Computed values

Ag5Al (P4/mmm), -0.75% uniaxial strain along [100]
functional: v2-sregTM
density of states within about 0.2 eV of the Fermi level: 0.286 states/eV per atom

Sr-Cd-Ag-Sn compound SrCdAgSn2 (I-4m2)
functional: PBEsol+D3(BJ)
density of states within about 0.2 eV of the Fermi level: 0.212 states/eV per atom

Zr-Au-Ga compound Zr2AuGa (P4/mmm)
functional: r2SCAN
density of states within about 0.2 eV of the Fermi level: 0.765 states/eV per atom
mean Fermi velocity: 4.152 10⁵ m/s
Drude plasma energy (mean over directions): 4.920 eV
Drude plasma energy (in the basal plane): 5.520 eV
Drude plasma energy (along c): 3.416 eV
resistivity times mean free path, ρλ (mean over directions): 10.16 10⁻¹⁶ Ω m²

Mg-Rh-In compound Mg2Rh3In (Cmmm)
functional: LDA
density of states within about 0.2 eV of the Fermi level: 0.400 states/eV per atom

Zr-Ti-Ru compound ZrTiRu (I4mm)
functional: HSE06
density of states within about 0.2 eV of the Fermi level: 0.716 states/eV per atom
mean Fermi velocity: 3.750 10⁵ m/s

Ti-Cr compound Ti4Cr (I4/m)
functional: AM05
density of states within about 0.2 eV of the Fermi level: 1.435 states/eV per atom

Ti-Nb compound TiNb4 (R-3m)
functional: PBEsol
density of states within about 0.2 eV of the Fermi level: 1.511 states/eV per atom
shear modulus (Hill average): 38.72 GPa
Young's modulus (Hill average): 107.8 GPa
elastic constant C11: 217.6 GPa
elastic constant C12: 135.9 GPa
elastic constant C13: 144.2 GPa

Ge1 S1 Y1 (P4/nmm)
functional: HSE06
density of states within about 0.2 eV of the Fermi level: 0.261 states/eV per atom

Ca3Zn (P-6m2)
functional: r2SCAN
density of states within about 0.2 eV of the Fermi level: 1.040 states/eV per atom
Drude plasma energy (mean over directions): 3.646 eV
Drude plasma energy (in the basal plane): 3.140 eV
Drude plasma energy (along c): 4.490 eV
resistivity times mean free path, ρλ (mean over directions): 17.39 10⁻¹⁶ Ω m²
resistivity times mean free path, ρλ (in the basal plane): 21.69 10⁻¹⁶ Ω m²

La2TiNbGe2 (lanthanum titanium niobium germanide) (P-4m2), +2% biaxial strain in the (001) plane
functional: PBEsol
density of states within about 0.2 eV of the Fermi level: 1.042 states/eV per atom
energy relative to the unstrained cell: 5.597 meV/atom
mean in-plane stress, positive in tension: 1.967 GPa

theta-TaN (P-6m2), +1.5% biaxial strain in the (10-10) plane
functional: r²SCAN+SOC
density of states within about 0.2 eV of the Fermi level: 0.021 states/eV per atom
energy relative to the unstrained cell: 12.04 meV/atom
mean in-plane stress, positive in tension: 11.71 GPa

ZrTiNi2Ge4 (P4mm), at 10 GPa
functional: r2SCAN
density of states within about 0.2 eV of the Fermi level: 0.632 states/eV per atom

Fe-Co-Al compound FeCo4Al3 (P4/mmm)
functional: r2SCAN
density of states within about 0.2 eV of the Fermi level: 0.243 states/eV per atom
spin polarisation near the Fermi level: 40.97 %
shear modulus (Hill average): 127.1 GPa
Young's modulus (Hill average): 312.3 GPa
elastic constant C11: 328.4 GPa
elastic constant C12: 119.2 GPa

B1 In2 N1 P2 (Cm), -1.5% uniaxial strain along [001]
functional: revTPSS
density of states within about 0.2 eV of the Fermi level: 0.042 states/eV per atom

Ru7Pt (Fmm2)
functional: HSE06
density of states within about 0.2 eV of the Fermi level: 0.695 states/eV per atom

SrAuIn2Ge (I4mm), -0.5% uniaxial strain along [110]
functional: rVV10
density of states within about 0.2 eV of the Fermi level: 0.286 states/eV per atom
energy relative to the unstrained cell: 0.161 meV/atom
uniaxial stress, positive in tension: -0.313 GPa